First-principles data

Formula & Symmetry & System & Theory & Remark & Result \\
\hline
stannite Cu2CdSiTe4 & I-42m & temperature: 300 & r2SCAN meta-GGA & - & r2SCAN-BTE phonon thermal conductivity at room temperature, maximised over all directions 5.17 W/(m·K); κ$_L$ (avg., isotopically pure, 300 K, r2SCAN-BTE) 4.93 W/(m·K); proportion of heat-carrying phonon scattering due to four-phonon interactions in an r2SCAN BTE calculation at room temperature 16.9 %; phonon mean free path at 50% cumulative lattice thermal conductivity at room temperature (BTE, r2SCAN) 117.8 nm; lattice thermal conductivity along the a axis at room temperature from the Boltzmann transport equation with r2SCAN 5.17 W/(m·K); lattice thermal conductivity along the b axis at room temperature (BTE, r2SCAN) 5.17 W/(m·K) \\
Li$_2$AuTaTe$_4$ & P-42m, No. 111 & temperature: 300 & r2SCAN meta-GGA & - & r2SCAN-BTE phonon thermal conductivity at room temperature, maximised over all directions 3.63 W/(m·K); κ$_L$ (avg., isotopically pure, 300 K, r2SCAN-BTE) 2.15 W/(m·K); proportion of the scattering of heat-conducting phonons due to four-phonon processes at room temperature with the r²SCAN meta-GGA 40 %; phonon mean free path at 50% cumulative lattice thermal conductivity at room temperature (BTE, r2SCAN) 83.2 nm; lattice thermal conductivity along the a axis at room temperature from the Boltzmann transport equation with r2SCAN 1.39 W/(m·K); lattice thermal conductivity along the b axis at room temperature (BTE, r2SCAN) 1.39 W/(m·K) \\
LiThSbO & P4/nmm, No. 129 & temperature: 300 & r2SCAN meta-GGA & - & r2SCAN-BTE phonon thermal conductivity at room temperature, maximised over all directions 7.33 W/(m·K); κ$_L$ (avg., isotopically pure, 300 K, r2SCAN-BTE) 6.21 W/(m·K); proportion of heat-carrying phonon scattering due to four-phonon interactions in an r2SCAN BTE calculation at room temperature 9.3 %; phonon mean free path at 50% cumulative lattice thermal conductivity at room temperature (BTE, r2SCAN) 20.3 nm; lattice thermal conductivity along the a axis at room temperature from the Boltzmann transport equation with r2SCAN 7.33 W/(m·K); lattice thermal conductivity along the b axis at room temperature (BTE, r2SCAN) 7.33 W/(m·K) \\
RbNaMgCl$_4$ & Pnma, No. 62 & temperature: 300 & r2SCAN meta-GGA & - & r2SCAN-BTE phonon thermal conductivity at room temperature, maximised over all directions 0.70 W/(m·K); κ$_L$ (avg., isotopically pure, 300 K, r2SCAN-BTE) 0.58 W/(m·K); proportion of heat-carrying phonon scattering due to four-phonon interactions in an r2SCAN BTE calculation at room temperature 16.2 %; phonon mean free path at 50% cumulative lattice thermal conductivity at room temperature (BTE, r2SCAN) 10.0 nm; lattice thermal conductivity along the a axis at room temperature from the Boltzmann transport equation with r2SCAN 0.49 W/(m·K); lattice thermal conductivity along the b axis at room temperature (BTE, r2SCAN) 0.52 W/(m·K) \\
gamma-In$_2$Se$_3$ & - & - & r2SCAN+rVV10 & - & r2SCAN-BTE phonon thermal conductivity at room temperature, maximised over all directions 1.28 W/(m·K) \\
KCaSiS$_3$ & C2/m, No. 12 & temperature: 300 & r2SCAN meta-GGA & - & r2SCAN-BTE phonon thermal conductivity at room temperature, maximised over all directions 2.51 W/(m·K); κ$_L$ (avg., isotopically pure, 300 K, r2SCAN-BTE) 2.10 W/(m·K); proportion of heat-carrying phonon scattering due to four-phonon interactions in an r2SCAN BTE calculation at room temperature 7.6 %; phonon mean free path at 50% cumulative lattice thermal conductivity at room temperature (BTE, r2SCAN) 13.4 nm; lattice thermal conductivity along the a axis at room temperature from the Boltzmann transport equation with r2SCAN 2.28 W/(m·K); lattice thermal conductivity along the b axis at room temperature (BTE, r2SCAN) 2.51 W/(m·K) \\
Al$_7$Sn$_2$GeSiSb$_7$ & P3m1, No. 156 & - & r2SCAN+rVV10 & - & r2SCAN-BTE phonon thermal conductivity at room temperature, maximised over all directions 36.43 W/(m·K) \\
KZnAs & P6$_3$/mmc, No. 194 & temperature: 300 & r2SCAN meta-GGA & - & r2SCAN-BTE phonon thermal conductivity at room temperature, maximised over all directions 5.29 W/(m·K); κ$_L$ (avg., isotopically pure, 300 K, r2SCAN-BTE) 4.09 W/(m·K); proportion of heat-carrying phonon scattering due to four-phonon interactions in an r2SCAN BTE calculation at room temperature 16.5 %; phonon mean free path at 50% cumulative lattice thermal conductivity at room temperature (BTE, r2SCAN) 25.0 nm; lattice thermal conductivity along the a axis at room temperature from the Boltzmann transport equation with r2SCAN 5.29 W/(m·K); lattice thermal conductivity along the b axis at room temperature (BTE, r2SCAN) 5.29 W/(m·K) \\
Cs4VSe4 & P42/nmc & temperature: 300 & r2SCAN meta-GGA & without scattering by spins & r2SCAN-BTE phonon thermal conductivity at room temperature, maximised over all directions 0.37 W/(m·K); κ$_L$ (avg., isotopically pure, 300 K, r2SCAN-BTE) 0.37 W/(m·K); lattice thermal conductivity along the a axis at room temperature from the Boltzmann transport equation with r2SCAN 0.37 W/(m·K); lattice thermal conductivity along the b axis at room temperature (BTE, r2SCAN) 0.37 W/(m·K); c-axis lattice thermal conductivity at room temperature from the Boltzmann transport equation with r2SCAN 0.36 W/(m·K) \\
Ga$_2$Te$_5$ & I4/m, No. 87 & - & r2SCAN+rVV10 & - & r2SCAN-BTE phonon thermal conductivity at room temperature, maximised over all directions 4.28 W/(m·K) \\
ErLuH$_2$O$_2$ & P-4m2, No. 115 & temperature: 300, grain: 20 & r2SCAN meta-GGA & - & r2SCAN-BTE phonon thermal conductivity at room temperature, maximised over all directions 31.05 W/(m·K); κ$_L$ (avg., isotopically pure, 300 K, r2SCAN-BTE) 30.91 W/(m·K); proportion of heat-carrying phonon scattering due to four-phonon interactions in an r2SCAN BTE calculation at room temperature 7.0 %; phonon mean free path at 50% cumulative lattice thermal conductivity at room temperature (BTE, r2SCAN) 87.6 nm; lattice thermal conductivity along the a axis at room temperature from the Boltzmann transport equation with r2SCAN 31.05 W/(m·K); lattice thermal conductivity along the b axis at room temperature (BTE, r2SCAN) 31.05 W/(m·K) \\
ZnCoS2 & I-42d & temperature: 300 & r2SCAN+rVV10 & without scattering by spins & r2SCAN-BTE phonon thermal conductivity at room temperature, maximised over all directions 36.75 W/(m·K); κ$_L$ (avg., isotopically pure, 300 K, r2SCAN-BTE) 39.36 W/(m·K); lattice thermal conductivity along the a axis at room temperature from the Boltzmann transport equation with r2SCAN 36.27 W/(m·K); lattice thermal conductivity along the b axis at room temperature (BTE, r2SCAN) 36.27 W/(m·K); c-axis lattice thermal conductivity at room temperature from the Boltzmann transport equation with r2SCAN 36.75 W/(m·K) \\